DFT results

Task: estimate the transition-state theory on r²SCAN+rVV10 result for bis(ethylcyclopentadienyl)ruthenium adsorbed on a full inhibitor layer of (dimethylamino)dimethyl(octyl)silane (bound by SiMe2(nOct)(NMe2) → SiC12H28N* + ½ H2; 1.1 per nm²) on bare TiN(100) slab (surface cell area 1.78 nm², p = 10 Pa) (remark: not checked against measurements; its electronic state is in doubt; with estimated vibrations).
Answer: log10 θ_eq of the intact molecule at 250 °C, neglecting reactions -8.6